First-principles data

With r²SCAN+rVV10 with HSE06 band edges, we obtain for the rhombohedral GaF$_{3}$(01-12)/orthorhombic Ca$_{2}$Ge(001) interface a valence band step from Ca$_{2}$Ge to GaF$_{3}$ of -7.39 eV and a conduction band step from Ca$_{2}$Ge to GaF$_{3}$ of -0.318 eV. With DFT-r2SCAN, we obtain for YCu$_{2}$Si$_{2}$ (space group No. 139) a G of 80 GPa and a tensile modulus of 198 GPa. With r²SCAN+rVV10, we obtain for a W(110) coating on β-YF3-type YF$_{3}$(001) (remark: this method failed a lab check: a work of adhesion's change between two substrates) a reversible work per unit area to separate the interface into two free surfaces of 0.920 J m-2, a W$_{adh}$ (upper limit 2 × metal surface energy) of 0.922 J m-2 and a contact angle (CA) of 140 deg. With r²SCAN+rVV10 with HSE06 band edges, we obtain for cubic GaSb(100) with a tetragonal FePt(001) overlayer (remark: this method failed a lab check: a barrier's change between two metals on one substrate) a Φ$_{Bn}$ of 0.631 eV and a Φ$_{Bp}$ of -0.0162 eV. Calculations on Ga on InAlP2(001) with DFT-r2SCAN yield an interface energy E$_{int}$ of 0.431 J m-2. With r²SCAN+rVV10, we obtain for Fm-3m InTe(111) on P63/mmc SrAgP(0001) a minimum atom–atom distance between film and substrate of 2.62 Å and an interface dipole Δ of 2.37 eV. With r²SCAN+rVV10 with HSE06 band edges, we obtain for orthorhombic LaYO$_{3}$(100) with a fcc Al(110) overlayer, coincidence cell 2 (remark: this method failed a lab check: a barrier's change between two metals on one substrate) a Φ$_{Bn}$ of 1.96 eV and a Φ$_{Bp}$ of 4.39 eV. Calculations on In$_{x}$Ga$_{1-x}$N (x = 0.0625)/Al$_{x}$Ga$_{1-x}$N (x = 0.375) on a (0001) GaN substrate with HSE06 + SOC (remark: this method failed a lab check: barrier for holes) yield a valence band step from Al$_{0.375}$Ga$_{0.625}$N to In$_{0.0625}$Ga$_{0.9375}$N of 0.315 eV. Calculations on the trigonal CaMg$_{2}$As$_{2}$(10-11)/orthorhombic CsPbBr$_{3}$(010) interface with r²SCAN+rVV10 with HSE06 band edges yield a valence band step from CsPbBr$_{3}$ to CaMg$_{2}$As$_{2}$ of 0.901 eV and a conduction band step from CsPbBr$_{3}$ to CaMg$_{2}$As$_{2}$ of 1.08 eV. Calculations on orthorhombic RuB$_{2}$(100)/cubic PtSn$_{2}$(111) with r²SCAN+rVV10 yield a work per unit area to separate the interface into two free surfaces of 1.95 J m-2, a minimum atom–atom distance between film and substrate of 2.39 Å and a CPD of 0.884 eV. With r²SCAN+rVV10 with HSE06 band edges, we obtain for monoclinic PrCuS2(001) with a tetragonal hafnium oxide (101) overlayer (remark: 4f levels left out) a valence band step from PrCuS$_{2}$ to HfO$_{2}$ of -2.45 eV and a conduction band step from PrCuS$_{2}$ to HfO$_{2}$ of 1.79 eV. With r²SCAN+rVV10 with HSE06 band edges, we obtain for the trigonal Ag$_{2}$BaS$_{2}$(0001)/monoclinic YTaO$_{4}$(001) interface, coincidence cell 2 a valence band step from YTaO$_{4}$ to Ag$_{2}$BaS$_{2}$ of 3.28 eV and a conduction band step from YTaO$_{4}$ to Ag$_{2}$BaS$_{2}$ of -0.369 eV. Calculations on Pm-3m Ca3SnO(100) on Pca21 HfO2(100) with r²SCAN+rVV10 yield a work per unit area to separate the interface into two free surfaces of 1.34 J m-2, a minimum atom–atom distance between film and substrate of 2.02 Å and an interface dipole Δ of -1.19 eV. With r²SCAN+rVV10, we obtain for a Co(0001) coating on HfO$_{2}$(101) (tetragonal zirconia type) a metal–substrate distance of 1.61 Å. Calculations on Y$_{5}$Si$_{3}$/Ge(111) with r²SCAN with HSE06 band edges yield a Φ$_{Bn}$ of 0.374 eV and a Φ$_{Bp}$ of 0.278 eV. Calculations on Fm-3m Cu(100) on P212121 ZnO2H2(101) with r²SCAN+rVV10 yield a minimum atom–atom distance between film and substrate of 2.05 Å and an interface dipole Δ of 0.294 eV.